Simulation summary

When tetragonal Au2Ti5V (space group P-4m2, No. 115) is calculated with DFT (LDA), the formation energy is -0.39 eV per atom.